compound & space group & case & theory & result \\
\hline
Ti-Pd-Ni compound TiPdNi$_{4}$ & F$\bar{4}$3m & Fe at the Pd position, sublattice concentration 1/4 & HSE06 & density of states within about 0.4 eV of the Fermi energy 0.358 states/eV per atom; spin polarization near E$_{F}$ -4.65 %; M$_{tot}$ per cell 10.08 Bohr magnetons; highest spin magnetic moment among all atomic sites 3.659 Bohr magnetons \\
Sc5Si3 & P63/mcm & Sb substituting for Sc (15-fold site), 1 in 20 & r2SCAN+SOC & density of states within about 0.4 eV of the Fermi energy 0.595 states/eV per atom \\
Y4Ru4Ga & C2/m & - & PBEsol & density of states within about 0.4 eV of the Fermi energy 0.838 states/eV per atom \\
titanium aluminum carbide Ti$_{3}$AlC & Pm$\bar{3}$m & vanadium at the Ti position, sublattice concentration 1/24 & r²SCAN & density of states within about 0.4 eV of the Fermi energy 0.683 states/eV per atom \\
calcium palladium silicide CaPdSi & P2$_{1}$/c & Pt at the Pd position, sublattice concentration 1/8 & BEEF-vdW & density of states within about 0.4 eV of the Fermi energy 0.377 states/eV per atom \\
A15 V$_{3}$Al & - & - & r2SCAN+rVV10 & density of states within about 0.4 eV of the Fermi energy 1.214 states/eV per atom; spin polarization near E$_{F}$ -12.57 %; highest spin magnetic moment among all atomic sites 0.440 Bohr magnetons \\
VWTa$_{2}$S$_{8}$ & Pmm2, orthorhombic & tellurium atom occupying a sulfur lattice site (Te$_{\mathrm{S}}$) (next to 1 Ta and 2 V), substituted fraction x = 1/16 & r2SCAN+D3(BJ)-ATM & density of states within about 0.4 eV of the Fermi energy 0.287 states/eV per atom; spin polarization near E$_{F}$ -5.94 %; M$_{tot}$ per cell 3.91 Bohr magnetons; highest spin magnetic moment among all atomic sites 1.308 Bohr magnetons \\
Nb-Cu compound Nb$_{4}$Cu$_{3}$ & Cmmm & Hf at the Nb position (15-fold site), sublattice concentration 1/16 & r2SCAN+D3(BJ)-ATM+SOC & density of states within about 0.4 eV of the Fermi energy 0.850 states/eV per atom \\
hafnium tantalum carbide HfTa$_{3}$C$_{2}$ & P6$_{3}$/mmc & neutral H at an interstitial site, 48-site supercell & HSE06 & density of states within about 0.4 eV of the Fermi energy 0.412 states/eV per atom \\
tantalum tungsten molybdenum selenide TaW$_{2}$MoSe$_{8}$ & P$\bar{6}$m2 & neutral Se vacancy (site 1 of 4), 36-site supercell & HSE06 & density of states within about 0.4 eV of the Fermi energy 0.179 states/eV per atom \\
silver copper tin sulfide Ag$_{2}$CuSnS$_{4}$ & I$\bar{4}$ & - & r²SCAN & density of states within about 0.4 eV of the Fermi energy 0.569 states/eV per atom \\
AlAgRuMo$_{5}$ & Pmm2, orthorhombic & silicon atom occupying an aluminum lattice site (Si$_{\mathrm{Al}}$), substituted fraction x = 1/4 & PBEsol & density of states within about 0.4 eV of the Fermi energy 0.621 states/eV per atom \\